DFT results

HfZrO4 (P-1), interstitial P, an ordered alloy, in the growth that favours it most, with chemical potentials relative to the elements of 0 eV for P; r2SCAN with HSE06 band edges (remark: a lower state may be missing; not checked against measurements); formation energy at the VBM for charge state +2: -1.64 eV
ordered AlSb0.125As0.875 (No. 216), selenium on the arsenic site, ordered alloy, site 24g, 4 × Al at ⟨d⟩ = 2.47 Å, defect-favouring growth conditions, Δμ(Se) = -1.68 eV and Δμ(As) = -1.25 eV vs. the elements; r2SCAN with HSE06 band edges (remark: not checked against measurements); formation energy at the VBM for charge state +1: -0.76 eV; formation energy at the VBM for charge state -1: 3.06 eV; formation energy ΔE_f with the Fermi level at the center of the bandgap: 0.07 eV
zincblende BN, bismuth on the boron site, under the most favourable growth conditions for the dopant, Δμ_Bi = 0 eV and Δμ_B = -1.6 eV relative to the elemental phases; r2SCAN with HSE06 band edges (remark: not converged with the cell's size; an unsure finite-size correction; not checked against measurements); formation energy at the VBM for charge state +2: 10.12 eV
cubic O3SrTi (No. 221), palladium in an interstitial position, best-case growth conditions for incorporation, μ_Pd = 0 eV with the elemental standard state as zero; r2SCAN with HSE06 band edges + a polaron self-interaction correction (remark: a lower state may be missing; not checked against measurements); formation energy at the VBM for charge state +1: 2.12 eV
ferroelectric LiNbO3, barium on the lithium site, under the most favourable growth conditions for the dopant, Δμ_Ba = -3.59 eV and Δμ_Li = -1.75 eV relative to the elemental phases; r2SCAN with HSE06 band edges (remark: not converged with the cell's size; not checked against measurements); formation energy at the VBM for charge state +1: -0.94 eV; formation energy ΔE_f with the Fermi level at the center of the bandgap: 1.57 eV
MgZnSe2 (P-4m2), Cl on Se's site, an ordered alloy, in the growth that favours it most, with chemical potentials relative to the elements of -2.7 eV for Cl and -1.66 eV for Se; r2SCAN+rVV10 with HSE06 band edges + a hydrogenic model with r2SCAN's band mass (remark: not checked against measurements); formation energy at the VBM for charge state 0: 1.89 eV
ordered In0.5Al0.5P (No. 115), gadolinium on the aluminum site, under the most favourable growth conditions for the dopant, Δμ_Gd = -3.63 eV and Δμ_Al = -1.43 eV relative to the elemental phases; r2SCAN with HSE06 band edges (remark: not converged with the cell's size; the guest's 4f shell is frozen; not checked against measurements); formation energy at the VBM for charge state 0: 1.82 eV; formation energy ΔE_f with the Fermi level at the center of the bandgap: 1.82 eV